As<sub>2</sub>Te<sub>3</sub>(001) (C2/m) contacted by Cu(100) (Fm-3m) by r²SCAN+rVV10 with HSE06 band edges (remark: this method failed a lab check: a barrier's change between two metals on one substrate) -> E<sub>c</sub> − E<sub>F</sub> at the interface -0.0167 eV, E<sub>F</sub> − E<sub>v</sub> at the interface 0.682 eV
monolayer TiS3 on ZrTe2 by r²SCAN+rVV10 with HSE06 band edges (remark: this method failed a lab check: a barrier's change between two contacts, against spectra) -> E<sub>c</sub> − E<sub>F</sub> at the interface 0.413 eV, E<sub>F</sub> − E<sub>v</sub> at the interface 0.702 eV
BaO(100) (Fm-3m) contacted by IrO<sub>2</sub>(110) (P4<sub>2</sub>/mnm) by r²SCAN+rVV10 with HSE06 band edges (remark: this method failed a lab check: a barrier's change between two metals on one substrate) -> E<sub>c</sub> − E<sub>F</sub> at the interface 1.63 eV, E<sub>F</sub> − E<sub>v</sub> at the interface 1.59 eV
1L-HfS<sub>2</sub>/Ga(010) by r²SCAN+rVV10 with HSE06 band edges (remark: this method failed a lab check: a barrier's change between two contacts, against spectra) -> E<sub>c</sub> − E<sub>F</sub> at the interface 0.320 eV, E<sub>F</sub> − E<sub>v</sub> at the interface 1.73 eV
MgB<sub>9</sub>N(0001) (R-3m)/AlN(11-20) (P6<sub>3</sub>mc) interface by r²SCAN+rVV10 with HSE06 band edges -> valence-band edge of MgB<sub>9</sub>N above that of AlN 1.94 eV, conduction-band edge of MgB<sub>9</sub>N above that of AlN -1.35 eV
Ta<sub>3</sub>Y electrode on a-ZrO<sub>2</sub> by r²SCAN (remark: a learned potential made the glass) -> vacuum work function of the separated metal slab 3.03 eV, unrelaxed work of separation 3.87 J/m^2
interface of Al<sub>0.1875</sub>Ga<sub>0.8125</sub>N with In<sub>0.125</sub>Al<sub>0.625</sub>Ga<sub>0.25</sub>N (substrate: Al<sub>0.1875</sub>Ga<sub>0.8125</sub>N(0001)) by HSE06+SOC -> conduction-band edge of In<sub>0.125</sub>Al<sub>0.625</sub>Ga<sub>0.25</sub>N above that of Al<sub>0.1875</sub>Ga<sub>0.8125</sub>N 0.104 eV, calculated energy gap of Al<sub>0.1875</sub>Ga<sub>0.8125</sub>N 3.60 eV, calculated energy gap of In<sub>0.125</sub>Al<sub>0.625</sub>Ga<sub>0.25</sub>N 3.83 eV
interface of β-Ga<sub>2</sub>O<sub>3</sub> with β-Al<sub>0.25</sub>Ga<sub>1.75</sub>O<sub>3</sub> (substrate: β-Al<sub>0.25</sub>Ga<sub>1.75</sub>O<sub>3</sub>(−201)) by a dielectric-dependent hybrid+SOC -> conduction-band edge of β-Al<sub>0.25</sub>Ga<sub>1.75</sub>O<sub>3</sub> above that of β-Ga<sub>2</sub>O<sub>3</sub> 0.192 eV, calculated energy gap of β-Ga<sub>2</sub>O<sub>3</sub> 5.12 eV, calculated energy gap of β-Al<sub>0.25</sub>Ga<sub>1.75</sub>O<sub>3</sub> 5.31 eV
HfSi on InAs(110) by r²SCAN with HSE06 band edges (remark: this method failed a lab check: a barrier's change between two contacts on one III–V crystal; this method failed a lab check: a barrier's change between two nitrides or other such compounds on Si or Ge) -> E<sub>c</sub> − E<sub>F</sub> at the interface -0.436 eV, E<sub>F</sub> − E<sub>v</sub> at the interface 0.686 eV
SrCaSi(001) (Pnma) deposited on Al<sub>2</sub>O<sub>3</sub>(01-12) (R-3c), lattice match 3 by r²SCAN+rVV10 -> ideal work of separation 0.957 J/m^2, shortest interatomic distance across the interface 2.38 Å, potential step due to the interface dipole -0.676 eV
CsCuO(100) (Cmcm)/SiC(100) (F-43m) interface by r²SCAN+rVV10 with HSE06 band edges -> valence-band edge of CsCuO above that of SiC -0.266 eV, conduction-band edge of CsCuO above that of SiC -0.303 eV
Co3Ni [P63/mmc] by r²SCAN -> minimum coincidence cell area A<sub>min</sub> on Ge(001) (misfit ≤ 2%) 80 Å², misfit strain for the best simple lattice match to Ge(001) 6.4 %
Ta<sub>3</sub>Co electrode on a-HfO<sub>2</sub> by r²SCAN with HSE06 band edges (remark: a learned potential made the glass; doubtful) -> E<sub>F</sub> − E<sub>v</sub> at the interface 4.10 eV
P21/c MoO2(10-1) on P21/m ZrSe3(001) by r²SCAN+rVV10 -> shortest interatomic distance across the interface 3.16 Å, potential step due to the interface dipole 0.594 eV
Nb<sub>3</sub>B<sub>4</sub>(001) (Immm) deposited on CsPbCl<sub>3</sub>(110) (Pm-3m) by r²SCAN+rVV10 (remark: this method failed a lab check: work of separation) -> ideal work of separation 1.72 J/m^2
CaIn<sub>2</sub>P<sub>2</sub>(0001) (P6<sub>3</sub>/mmc)/CaS(100) (Fm-3m) interface by r²SCAN+rVV10 with HSE06 band edges -> valence-band edge of CaIn<sub>2</sub>P<sub>2</sub> above that of CaS 2.45 eV, conduction-band edge of CaIn<sub>2</sub>P<sub>2</sub> above that of CaS 0.197 eV